DFT results

[mBEEF] Cu4HfZrSe6 [Pm] (remark: doubtful: it includes the strain energy of another functional's geometry): energy of mixing ΔE_mix (reference states: Cu2HfSe3 and Cu2ZrSe3, both in space group P21/m) = 0.198 meV atom⁻¹